Simulation summary

compound  space group  system  measured  theory  remark  result
RuNiAl2  P4/mmm  (110) surface, 6.3 Å film  -  PBEsol  -  DOS within ~0.2 eV of EF 0.490 states/eV per atom
ordered W₀.₅Mo₀.₅Te₂  Cm, no. 8  2D slab, 1-layer  -  r²SCAN+D3(BJ)  -  cleaving energy 0.43 J m⁻²
Al2In2BP5  Cm  (010) surface, 7.7 Å film  -  PBE  -  surface energy 0.59 J m⁻²
HfNbCN  R3m, no. 160  -  -  LDA  doubtful: it includes the strain energy of another functional's geometry  formation energy per atom -1.32 eV per atom
rutile-type SiO₂  -  (001)-oriented surface, 4.0 Å thick  SiO2 (amorphous): electron affinity 0.9 eV (298 K)  PBE  -  EA 4.87 eV
PbMg₅S₂Se₄  Cm, no. 8  -  -  PBEsol  -  formation energy per atom -1.09 eV per atom
Sc₅Ta₅Ge₆  Pm, no. 6  Bi replacing Ge (site 3 of 6), doped with 16.7% bismuth  -  r2SCAN  -  cell length a 7.910 Å; lattice parameter b 5.488 Å; c 7.900 Å; average distance from the dopant site to its 11 nearest neighbors 2.960 Å; change in cell volume per atom 3.849 %
monoclinic ZrO2  P21/c  (010) surface, 7.8 Å film  -  WC  -  ionization potential (IP) 3.38 eV